Calculated properties

[r²SCAN] Sc₄Ba₃O₉ in R3̄m, using the Ba₃Lu₄O₉ cell parameters: average nearest-neighbour interatomic distance = 2.265 angstrom, Sc-site bond length averaged over the 6 nearest neighbours = 2.211 angstrom
[GGA-PBEsol] Lu4C2SSe in P-6m2: density of states within about 0.2 eV of the Fermi energy = 0.087 states/eV per atom, polycrystalline shear modulus in the Voigt-Reuss-Hill approximation = 87.04 GPa, Hill-averaged Young's modulus = 208.6 GPa, elastic modulus C11 = 225.5 GPa, elastic modulus C12 = 58.79 GPa, elastic modulus C13 = 56.13 GPa